Calculated properties

We ran HSE06 ΔSCF on r²SCAN geometries on a metal with a share of the trapped electrons at an O vacancy (charge 0) in amorphous InGaZnO4 of low density (5.24 g/cm³) (remark: not checked against measurements; a learned potential made the glass; some sites aren't minima in HSE06; some sites include a lasting rearrangement of the glass) and found that its Zn 2p BE shift vs. the defect-free film's Zn mean (highest of 15 sites occupied by Zn) is 0.65 eV, its 1-standard-deviation spread of the Zn 2p XPS chemical shift over the 15 sites at which that atom is zinc is 0.37 eV, its site-averaged Zn 2p CLS in 2-fold oxygen coordination (6 sites, site BE minus mean Zn BE in the defect-free film) is 0.33 eV and its site-averaged Zn 2p CLS in 3-fold oxygen coordination (8 sites, site BE minus mean Zn BE in the defect-free film) is -0.13 eV.